DFT results

compound; space group; case; theory; remark; surface formation energy [J m⁻²]
beta-MoSi2; P6222; (0001) surface, 8.8 Å film; PBE; doubtful: it includes the strain energy of another functional's geometry; 2.03
iron palladium; R-3m, No. 166; (11-20) face, 9.5 Å film; revPBE; doubtful: it includes the strain energy of another functional's geometry; 1.61
AuCoAs2S2; P21, No. 4; (100) face, 5.9 Å film; PBEsol; doubtful: it includes the strain energy of another functional's geometry; 0.84
Pt2Mo-type Ni2V; -; (001) face, 11.3 Å film; MACE-MPA-0 (machine-learned potential); -; 2.64
Sn2CGe; P3m1, No. 156; (11-20) face, 7.9 Å film; SevenNet-l3i5 (machine-learned potential); -; 0.44
TeO3; Pnma; (100) surface, 7.9 Å film; PBE; -; 1.12
titanium aluminide; P-6m2, No. 187; (11-20) face, 7.1 Å film; PBE; doubtful: it includes the strain energy of another functional's geometry; 1.52
WMoN; Imma; (110) surface, 7.4 Å film; MACE-MPA-0 (machine-learned potential); -; 2.35